Calculated properties

rigid-ion Morse (force field) predicts that Ca3CoTiO6 [R-3c] has a G_Hill of 56.50 GPa, a Hill Young's modulus EH of 145.3 GPa, an elastic constant C11 of 180.5 GPa, an elastic constant C12 of 93.00 GPa, an elastic constant C13 of 50.70 GPa and an elastic constant C33 of 273.8 GPa.